Crystal  Space group  Functional  Mean electron mass [m_e]
KAuBr4  P21/c  r2SCAN+rVV10  0.64
Rb3Sc3PaS8  R-3m  r2SCAN+rVV10  0.89